Computed values

Compound	Case	Theory	Length of the shorter of the two newly formed C–Ge bonds in the product [angstrom]	Bond length d_C–Ge in the reaction product (longer of two new bonds) [angstrom]
otherwise H-covered Ge(110)	reaction C2H4(g) → C2H4* (addition to dangling bonds; one C atom bonds to each site) at two top atoms that face each other across a trough (bare Ge and bare Ge), 1.36 nm² cell	r2SCAN+rVV10	2.02	2.02